* (101)-oriented alpha-cristobalite SiO2 with 4.9 Q3 Si-OH surface sites per nm², band of the Si-O stretch of OH bonded to Si (mixed with the bend of OH bonded to Si; motion of the slab's own bonds; one mode per cell) at the reacting site before the step O-Hf(OMe)3* + H2S → O-Hf(OMe)2(SH)* + MeOH (earlier: Hf(OMe)4 monomer binds at O-H and loses OMe as MeOH), supercell cross-section 1.6 nm²: r2SCAN+rVV10 mean length of the stretching bonds 1.616 Å, Cartesian force constant between the bond's two atoms (along the bond) 27.7 eV/Å², share of the named motion in the band 37 %